Computed values

ScCoNi2Ga4 (R-3m) | DFT (r2SCAN) | density of states at the Fermi energy: 0.37 per eV per atom
Sc3RuRh2Si3 (Amm2) | DFT (r2SCAN) | density of states at the Fermi energy: 0.36 per eV per atom
Pd5PbSb (P4/mmm) | DFT (r2SCAN) | density of states at the Fermi energy: 0.39 per eV per atom
La2MgAg4Al3 (P-4m2) | DFT (r2SCAN) | density of states at the Fermi energy: 0.65 per eV per atom
LaIrP2 (R-3m) | DFT (r2SCAN) | density of states at the Fermi energy: 0.007 per eV per atom
BaSrPt (P3m1) | r2SCAN+rVV10 | density of states at the Fermi energy: 0.38 per eV per atom
Rh4Ge3P (Pm) | DFT (r2SCAN) | density of states at the Fermi energy: 0.25 per eV per atom
Zr3Rh (I-42m) | DFT (r2SCAN) | density of states at the Fermi energy: 1.13 per eV per atom
Ti4Ir2In5 (P2/m) | DFT (r2SCAN) | density of states at the Fermi energy: 0.35 per eV per atom
Y3Al (Pmmn) | DFT (r2SCAN) | density of states at the Fermi energy: 0.92 per eV per atom
CrRh3Se4 (P-43m) | DFT (r2SCAN) | density of states at the Fermi energy: 0.45 per eV per atom
Ti2VCo3 (P-3m1) | DFT (r2SCAN) | density of states at the Fermi energy: 0.70 per eV per atom
Mn2Ru4GaGe (R-3m) | DFT (r2SCAN) | density of states at the Fermi energy: 0.53 per eV per atom
LaZr4Se8 (R-3m) | r2SCAN+rVV10 | density of states at the Fermi energy: 0.35 per eV per atom
SrMo6Te6 (P-6) | r2SCAN+rVV10 | density of states at the Fermi energy: 0.15 per eV per atom
GdTl3 (Pm-3m) | DFT (r2SCAN) | density of states at the Fermi energy: 0.52 per eV per atom
BaNiZn (Pnma) | DFT (r2SCAN) | density of states at the Fermi energy: 0.39 per eV per atom
Ir3Zn2Ga2 (R-3m) | DFT (r2SCAN) | density of states at the Fermi energy: 0.42 per eV per atom
Ta5Ga2C3 (R-3m) | DFT (r2SCAN) | density of states at the Fermi energy: 0.20 per eV per atom
Ta4Nb3Co6 (R-3m) | DFT (r2SCAN) | density of states at the Fermi energy: 0.91 per eV per atom
Sc4MnZn3 (P4/mmm) | DFT (r2SCAN) | density of states at the Fermi energy: 0.92 per eV per atom
Rh5SnSi (P4/mmm) | DFT (r2SCAN) | density of states at the Fermi energy: 0.72 per eV per atom
MoCrB2 (I41md) | DFT (r2SCAN) | density of states at the Fermi energy: 0.48 per eV per atom
CaLa3S4 (Cmmm) | DFT (r2SCAN) | density of states at the Fermi energy: 0.44 per eV per atom
BaSr2Al2Sn2 (Immm) | DFT (r2SCAN) | density of states at the Fermi energy: 0.30 per eV per atom
SrCa2Ag9 (R-3m) | DFT (r2SCAN) | density of states at the Fermi energy: 0.32 per eV per atom
HfTaNb4 (C2/m) | DFT (r2SCAN) | density of states at the Fermi energy: 1.58 per eV per atom
Np2Rh3Ir3 (Pmmm) | DFT (r2SCAN) | density of states at the Fermi energy: 0.92 per eV per atom
Sr2EuTeO6 (P21/c) | DFT (r2SCAN) | density of states at the Fermi energy: 0.10 per eV per atom
CaAu4In5 (C2/m) | DFT (r2SCAN) | density of states at the Fermi energy: 0.36 per eV per atom
Ca2MgPt2Ga3 (Cm) | DFT (r2SCAN) | density of states at the Fermi energy: 0.41 per eV per atom
Ti2RhSn (P4/mmm) | DFT (r2SCAN) | density of states at the Fermi energy: 0.59 per eV per atom